Computed values

We ran DD-PBE0 on interstitial H in amorphous In2O3 (in cells of 150 atoms) (remark: a learned potential made the glass; not checked against measurements; some of its traps are shallow in r2SCAN, and may ionise in a larger cell) and found that its site-to-site standard deviation of the +1/-1 thermodynamic transition level is 0.33 eV and its standard deviation of the (+1/-1) charge transition level over sites, after any downhill hop in each charge state is 0.32 eV.
When an O vacancy in amorphous In-Ga-Sn oxide (In:Ga:Sn = 4:1:1) is calculated with HSE06 hybrid DFT (remark: a learned potential made the glass; not checked against measurements; the RPA puts such levels lower in energy; leaves out sites that trap nothing; some of its traps are shallow in r2SCAN, and may ionise in a larger cell), the site-to-site standard deviation of the +2/0 thermodynamic transition level is 0.48 eV, the standard deviation of the (+2/0) charge transition level over sites, after any downhill hop in each charge state is 0.48 eV and the standard deviation among sites of the +2/0 charge transition level, both charge states confined to one site is 0.29 eV.
We ran HSE06 (relaxed in HSE06) on oxygen interstitial defect in a-In-Ga-O, In/Ga = 1/1 (remark: a learned potential made the glass; not checked against measurements, and a related check on crystals missed) and found that its site-to-site standard deviation of the 0/-2 thermodynamic transition level is 0.21 eV, its SD over sites of the (0/-2) CTL above the VBM is 0.22 eV and its SD over sites of the (0/-1) CTL above the VBM is 0.32 eV.
We ran HSE06 (relaxed in HSE06) on an O vacancy in amorphous In-Sn-Zn oxide (In:Sn:Zn = 4:1:1) (remark: a learned potential made the glass; not checked against measurements; the RPA puts such levels lower in energy; some of its traps are shallow in r2SCAN, and may ionise in a larger cell; leaves out sites that trap nothing; at some sites another trap is over 1 eV lower) and found that its site-to-site standard deviation of the +2/0 thermodynamic transition level is 0.43 eV, its standard deviation of the (+2/0) charge transition level over sites, after any downhill hop in each charge state is 0.39 eV and its standard deviation among sites of the +2/0 charge transition level, both charge states confined to one site is 0.30 eV.
We ran HSE06 hybrid DFT on N on O's site in amorphous In-Ga oxide (In:Ga = 1:5) (remark: a learned potential made the glass; not checked against measurements, and a related check on crystals missed) and found that its site-to-site standard deviation of the +1/-1 thermodynamic transition level is 0.34 eV and its SD over sites of the (+1/-1) CTL above the VBM is 0.30 eV.
When one H substituting for O in amorphous In-Si-Zn oxide (In:Si:Zn = 3:1:2) is calculated with HSE06 hybrid DFT (remark: a learned potential made the glass; not checked against measurements; the RPA puts such levels lower in energy; some of its traps are shallow in r2SCAN, and may ionise in a larger cell; at some sites another trap is over 1 eV lower), the site-to-site standard deviation of the +1/-1 thermodynamic transition level is 0.22 eV and the standard deviation of the (+1/-1) charge transition level over sites, after any downhill hop in each charge state is 0.20 eV.
We ran HSE06 (relaxed in HSE06) on an O vacancy holding one H in amorphous In-W oxide (In:W = 5:1) (remark: a learned potential made the glass; not checked against measurements; the RPA puts such levels lower in energy; single trapped electrons weren't searched, and may be lower in hybrids; some of its traps are shallow in r2SCAN, and may ionise in a larger cell) and found that its site-to-site standard deviation of the +1/-1 thermodynamic transition level is 0.19 eV.
When hydrogen interstitial defect in a-In-Hf-O, In/Hf = 5/1 is calculated with r2SCAN meta-GGA (remark: a learned potential made the glass; not checked against measurements; the RPA puts such levels lower in energy; some of its traps are shallow in r2SCAN, and may ionise in a larger cell), the site-to-site standard deviation of the +1/-1 thermodynamic transition level is 0.25 eV and the standard deviation of the (+1/-1) charge transition level over sites, after any downhill hop in each charge state is 0.23 eV.
When hydrogen interstitial defect in a-In-La-O, In/La = 5/1 is calculated with DD-PBE0 (remark: a learned potential made the glass; not checked against measurements; some of its traps are shallow in r2SCAN, and may ionise in a larger cell), the site-to-site standard deviation of the +1/-1 thermodynamic transition level is 0.31 eV and the standard deviation of the (+1/-1) charge transition level over sites, after any downhill hop in each charge state is 0.31 eV.
We ran HSE06 (relaxed in HSE06) on O interstitial defect in amorphous Ga2O3 (remark: a learned potential made the glass; not checked against measurements, and a related check on crystals missed) and found that its site-to-site standard deviation of the 0/-2 thermodynamic transition level is 0.17 eV, its site-to-site standard deviation of the -1/-2 thermodynamic transition level is 0.25 eV, its SD over sites of the (0/-2) CTL above the VBM is 0.20 eV and its SD over sites of the (-1/-2) CTL above the VBM is 0.28 eV.